Simulation summary

HSE06-D3(BJ)//r2SCAN+rVV10 predicts that tetrakis(dimethylamido)hafnium adsorbed on a full inhibitor layer of butylphosphonic acid (bound by BuPO3H2 + OH* → PC4H10O3* + H2O; 0.7 per nm²) on methyl-terminated amorphous SiO2 with residual OH (2.8 Si-CH3 and 1.4 OH per nm²), a model of SiOCH (A = 1.45 nm² per cell) (remark: not checked against measurements; one patch of a glass that a learned potential made; the slab may have a lower form) has a molecular E_ads, negative for exothermic adsorption of -0.88 eV.
LDA + Kubo-Greenwood on PBEsol geometries predicts that B atoms randomly occupying interstitial sites in Mo (Im-3m) (6.0 defects per 100 lattice sites, static lattice, directionally averaged) (remark: not checked against measurements) has a ρ_0 of 30.5 uOhm cm and a specific residual resistivity of the defects ρ_0/c of 5.1 μΩ cm per % of sites.
harmonic transition-state theory on rev-vdW-DF2 predicts that the reaction Ru(acac)2(CO)* → Ru(acac)2* + CO* on Ru(10-15) (acac: acetylacetonate) (remark: this method missed its lab check on barriers) has a log10(k_f/s⁻¹) at 200 °C of 12.6, a log10(k_f/s⁻¹) at 300 °C of 12.6, a log10(k_f/s⁻¹) at 400 °C of 12.6 and a 300 °C reverse rate constant per site at unit coverages, log10(k/s⁻¹) of 9.9.
r²SCAN predicts that a Ga atom (bonded to 4 O; 2.27 Å from the defect) at interstitial H (charge +1; as a hydroxyl; nearest metals Ga at 2.3 Å, Ga at 2.4 Å, Zn at 2.6 Å, Zn at 2.6 Å and Ga at 2.9 Å) in InGaZnO4 with an amorphous structure (remark: not checked against measurements; a learned potential made the glass; without the cell's charged background, about 0.2 eV higher per unit of positive charge; with the core hole its sign may differ) has an initial-state contribution to the Ga 1s binding energy shift from the average over Ga atoms in the defect-free film of 0.04 eV and an initial-state Ga 1s core-level shift (CLS) from the same atom's binding energy in the pristine structure of 0.22 eV.
DD-RSH-CAM gives a manganese interstitial defect in α-Al2O3 (remark: a lower state may be missing; a further charge may be stable; this method missed its lab check) a lowest stable charge state of -2 e.
harmonic transition-state theory on rev-vdW-DF2 predicts that cyclo[CH2CHCHCHCHCHCHCH]_ad + O_ad → cyclo[CHCHCHCHCHCHCHCH]_ad + OH_ad on the (111) surface of Cu (remark: this method missed its lab check on barriers) has a log10 of the site-normalized forward rate constant in s⁻¹ at unit coverages, 200 °C of 9.2, a log10 of the site-normalized forward rate constant in s⁻¹ at unit coverages, 300 °C of 9.9, a log10 of the site-normalized forward rate constant in s⁻¹ at unit coverages, 400 °C of 10.4 and a 300 °C reverse rate constant per site at unit coverages, log10(k/s⁻¹) of 3.1.
rev-vdW-DF2 predicts that the reaction Si2H6* + Cl* → SiH3SiH2* + HCl* on Mo/Si-terminated tetragonal MoSi2(110) has a transition-state Si–H bond length for the bond being broken of 2.56 Å, a H–Cl distance in the transition state, forming bond of 1.33 Å, a rigid-slab imaginary frequency at the first-order saddle point, given as a positive number of 62 cm⁻¹, a net atomic Bader charges summed over the adsorbate in the transition state of -0.49 e and a change in forward activation energy on including zero-point energy of -0.05 eV.
r2SCAN+rVV10 predicts that the etch step (*Si)2(*SiH)SiH + I(g) → (*Si)2(*SiH)Si• + HI(g) (I• taking H) on Si(100)-(2×1), with one H on each dimer atom (1.18 nm² cell) (remark: this method missed its lab check on barriers; a lower path may exist; semilocal DFT tends to lower or remove radicals' barriers; the products lie above the transition state; the saddle covers only part of the step) has an activation energy from the adsorbed state of 0.07 eV and an overall reaction barrier, taken as the greatest climb from any state to a later one on the energy profile including desorption of 0.62 eV.
r2SCAN+rVV10 predicts that the ligand transfer F* + SiCl4 → Cl* + SiFCl3, which hands Cl to a top Hf atom (originally bonded to 5 F and 3 O; already with 1 Cl in place of as many F) on HfO2(-111) (monoclinic, fluorinated surface, 18.3 F/nm²) (surface area of 1.31 nm² per cell) (remark: the starting surface has a lower form; the surface is metastable, as it has a lower form) has a d(Cl–Hf) of the new bond in the product of 2.37 Å.
HSE predicts that H_i in the interfacial region of Si3N4 on Si(001) (8.5 Å on the Si side of interface 1, coordinated by 2 Si at charge +1 and by 1 Si at charge -1) (remark: one site in one model; this method missed its lab check) has an E(+1/-1) − E_V, with E_V of Si of 0.86 eV, a (+1/-1) charge transition level below the CBM of Si of 0.27 eV, an E(+1/-1) − E_V, with E_V of amorphous Si3N4 of 2.43 eV and a conduction band minimum of amorphous Si3N4 minus the (+1/-1) charge transition level of 2.02 eV.
ωB97M-V/SMD//B3LYP-D4 predicts that Si-Br cleavage by OH⁻(aq) in SiH3-Br (microsolvated by 3 additional H2O, c(etchant) = 1 mol/L, direct path without an adduct) (remark: this method missed its lab check; rough, as its top isn't a saddle) has a gas-phase electronic term ΔE‡_gas of the Gibbs energy of activation at 25 °C of -47.7 kJ/mol, a solvation contribution to the Gibbs free energy of activation (implicit solvent, 25 °C) of 31.1 kJ/mol, a ΔZPVE term in ΔG‡ (25 °C) of 5.5 kJ/mol, a finite-temperature enthalpy correction to the Gibbs free energy barrier (without ZPVE) at 25 °C of 3.9 kJ/mol and an entropy correction (-TΔS) to the Gibbs activation energy at 25 °C of 37.1 kJ/mol.
PBEsol ΔSCF on r2SCAN+rVV10 geometries predicts that an N atom (in C7H14HfN3; bonded to 2 H, N and Hf; donating an H bond to N) of the adsorbed product of the step N-Hf(C5H5)(NMe2)2* + N2H4 → N-Hf(C5H5)(NMe2)(NHNH2)* + HNMe2 (earlier: HfCp(NMe2)3 binds at N-H and loses NMe2 as HNMe2) on β-Si3N4 (0001) with surface densities of 6.0 nm⁻² for NH2 and 6.0 nm⁻² for NH (adsorbed at a surface density of 0.67 × 10¹⁴ per cm²) (remark: not checked against measurements; the product may have lower forms) has a ΔBE(N 1s) vs. N bonded to 2 H and N in N2H4(g) of -1.35 eV.
r²SCAN predicts that Ta3B2 (P4/mbm) (remark: not checked against measurements) has an EPC constant λ of 0.207, a transport electron-phonon coupling constant λ_tr along a of 0.216, a transport electron-phonon coupling strength λ_tr for current along c of 0.208 and a logarithmic average phonon frequency ω_log of 26.6 meV.